r2SCAN predicts that Pt2InTe3 (space group P-3m1) has a bulk modulus of 43 GPa.

r2SCAN gives terbium monosulfide (space group Fm-3m) a least plasma energy over polarisations of 7.06 eV, a ratio of the second-greatest to the greatest of the three principal plasma energies of 1, a share of sunlight that a flat surface absorbs of 19 %, a transmittance of daylight through a film 10 nm thick of 78 %, a plasmonic quality −ε1/ε2 at 633 nm of 4.96 and a reflectance at 633 nm of 88 %.

a thermal average over PBEsol's bands (fitted to HSE06's) gives LiErCl4 (space group P2/c) an electrons' conductivity mass on HSE06's bands of 1.566 mₑ.

the bands' velocities (r2SCAN, with PBEsol's spin-orbit correction) gives wolfram (spin-orbit: if heavy) a plasma energy in r2SCAN, with any correction for spin-orbit coupling of 6.77 eV.